Calculated properties

* LiNbO3-type LiTaO3, Ti_Li defect: DD-RSH-CAM distance from the Ti atom to its nearest neighbour, O (charge +3) 1.90 Å, displacement of the Ti atom from the lattice site (charge +3) 0.16 Å, distance from the Ti atom to its nearest neighbour, O (charge +2) 2.01 Å, displacement of the Ti atom from the lattice site (charge +2) 0.18 Å, distance from the Ti atom to its nearest neighbour, O (charge +1) 2.11 Å, displacement of the Ti atom from the lattice site (charge +1) 0.22 Å
* tetragonal ZrO2, Ti_i defect: DD-RSH-CAM (remark: this charge state isn't settled) distance from the Ti atom to its nearest neighbour, O (charge +4) 1.89 Å, distance from the Ti atom to its nearest neighbour, O (charge +2) 2.08 Å, distance from the Ti atom to its nearest neighbour, O (charge +1) 2.14 Å, distance from the Ti atom to its nearest neighbour, O (charge 0) 2.14 Å
* ordered Hf0.5Zr0.5O2 in No. 2, Ti_Hf defect, ordered phase of the alloy: DD-RSH-CAM (remark: this charge state isn't settled) distance from the Ti atom to its nearest neighbour, O (charge +2) 1.90 Å, displacement of the Ti atom from the lattice site (charge +2) 0.26 Å, distance from the Ti atom to its nearest neighbour, O (charge 0) 1.86 Å, displacement of the Ti atom from the lattice site (charge 0) 0.11 Å, distance from the Ti atom to its nearest neighbour, O (charge -1) 2.02 Å, displacement of the Ti atom from the lattice site (charge -1) 0.06 Å